Simulation summary

According to B3LYP-D4/C-PCM with 12 explicit outer waters, the neutral complex [Pb(OH)2(H2O)2] in water (sawhorse structure, 2S + 1 = 1) has a d_avg(Pb–OH) of 2.291 angstrom, an average lead–water bond length of 2.683 angstrom, a mean number of H-bonds donated by the solute to the outer waters of 5.5 and a mean number of H-bonds accepted by the solute from the outer waters of 5.5.